α-cristobalite SiO2(101) surface with 4.9 single silanol groups per nm², F atom (in a molecule with no bond to the surface; bonded to Br) of intact adsorbed BrF3, surface concentration Γ = 0.61 nm⁻² | PBEsol ΔSCF on r²SCAN+rVV10 geometries (remark: its lab check passed, but had no case like this; less sure, as electrons probably drifted into a level that the hole pulls down) | core-level F 1s binding energy (from the vacuum level of the adsorbate-free surface, calibrated to one measured line): 692.02 eV